| Crystal | System | Functional | Remark | Shortest bond from adsorbate Rh to surface Rh [Å] | Shortest bond from adsorbate C to surface Rh [Å] | Rh-C bond length within the adsorbate [Å] | Longest C-C bond length within the adsorbate [Å] |
|---|---|---|---|---|---|---|---|
| Rh(cyclo[C(CHCH3)CHCHCHCH])(chd) adsorbed on Rh(211) | chd: 1,3-cyclohexadiene | rev-vdW-DF2 | some starts fell apart, so it may be short-lived | 2.57 | 2.11 | 2.18 | 1.54 |